Crystal  Method  Reactant In-H distance to the leaving group [Å]  Total Mayer-Wiberg bond order to the leaving ligand  Compliance-based force constant of the bond that breaks [N/m]  net Bader charge on the leaving group in the reactant [e]  Vertical electronic dissociation energy (unrelaxed fragments) [kJ/mol]
gas-phase reaction InH2Me → InHMe + H  PBE0-D3(BJ)  1.732  0.92  183  -0.38  301